Simulation summary

hexagonal TaWN2 (P-6, no. 174) by r²SCAN (remark: doubtful) → electron-phonon resistivity at 300 K 111 μΩ cm
trigonal Nb2Mo2CN3 (P3m1, no. 156) by GGA-PBEsol → electron-phonon resistivity at 300 K 16 μΩ cm
La2CuSi (Amm2) by GGA-PBEsol (remark: doubtful) → electron-phonon resistivity at 300 K 158 μΩ cm
tetragonal ScTiP2 (P4/mmm, no. 123) by GGA-PBEsol → electron-phonon resistivity at 300 K 29 μΩ cm
Zr2NbVN4 (Pmm2) by GGA-PBEsol → electron-phonon resistivity at 300 K 39 μΩ cm
tetragonal Ti2VB2 (P4/mbm, no. 127) by GGA-PBEsol → electron-phonon resistivity at 300 K 23 μΩ cm
orthorhombic BaCaAuAg (Amm2, no. 38) by r²SCAN → electron-phonon resistivity at 300 K 27 μΩ cm
TiZn6Rh (Fm-3m) by r²SCAN → electron-phonon resistivity at 300 K 40 μΩ cm
Sc6Sn2C (Fm-3m), on the lattice of Sc6Sn2O by GGA-PBEsol → electron-phonon resistivity at 300 K 43 μΩ cm
tetragonal WGeSi (I4mm, no. 107) by r²SCAN → electron-phonon resistivity at 300 K 15 μΩ cm
AgIr2Cu (P4/mmm) by GGA-PBEsol → electron-phonon resistivity at 300 K 20 μΩ cm
orthorhombic CaIr2B2 (Fddd, no. 70) by r²SCAN → electron-phonon resistivity at 300 K 32 μΩ cm
Ti3NbCN3 (Pmm2), on the lattice of Ti3VCN3 by r²SCAN → electron-phonon resistivity at 300 K 18 μΩ cm
tetragonal CaCuSi3 (I4mm, no. 107) by GGA-PBEsol → electron-phonon resistivity at 300 K 13 μΩ cm
cubic AuLi (P213, no. 198) by GGA-PBEsol → electron-phonon resistivity at 300 K 16 μΩ cm
AuAg2Zn (I4/mmm), on the lattice of AuCu2Zn by r²SCAN → electron-phonon resistivity at 300 K 3 μΩ cm
cubic Nb6TiPt (Pm-3, no. 200) by r²SCAN → electron-phonon resistivity at 300 K 109 μΩ cm
orthorhombic SrCuGa2Sn (Imm2, no. 44) by r²SCAN → electron-phonon resistivity at 300 K 18 μΩ cm
cubic Te (Pm-3m, no. 221) by GGA-PBEsol (remark: doubtful) → electron-phonon resistivity at 300 K 16 μΩ cm
hexagonal V4ZnC2Sb (P-6m2, no. 187) by r²SCAN (remark: doubtful) → electron-phonon resistivity at 300 K 119 μΩ cm
WPdNi4 (F-43m) by GGA-PBEsol → electron-phonon resistivity at 300 K 33 μΩ cm
hexagonal SrAuSi (P-6m2, no. 187) by GGA-PBEsol → electron-phonon resistivity at 300 K 23 μΩ cm
trigonal Nb2W3C2N3 (P3m1, no. 156) by r²SCAN → electron-phonon resistivity at 300 K 32 μΩ cm
orthorhombic ZrV3B4 (Pmm2, no. 25) by GGA-PBEsol → electron-phonon resistivity at 300 K 20 μΩ cm
tetragonal HfPdNi2Ge2 (P4mm, no. 99) by r²SCAN → electron-phonon resistivity at 300 K 73 μΩ cm
hexagonal Sc4InB2S (P-6m2, no. 187) by GGA-PBEsol → electron-phonon resistivity at 300 K 65 μΩ cm
hexagonal V4AuCuC2 (P-6m2, no. 187) by GGA-PBEsol → electron-phonon resistivity at 300 K 27 μΩ cm
hexagonal Ta3AlB8 (P6/mmm, no. 191) by GGA-PBEsol → electron-phonon resistivity at 300 K 14 μΩ cm
orthorhombic Ti4C3 (Cmmm, no. 65) by r²SCAN → electron-phonon resistivity at 300 K 26 μΩ cm
PdZnSb2 (P-3m1) by r²SCAN → electron-phonon resistivity at 300 K 21 μΩ cm
YZnSi (I41md) by GGA-PBEsol → electron-phonon resistivity at 300 K 26 μΩ cm
Zr3Sn (Pmmn) by GGA-PBEsol → electron-phonon resistivity at 300 K 89 μΩ cm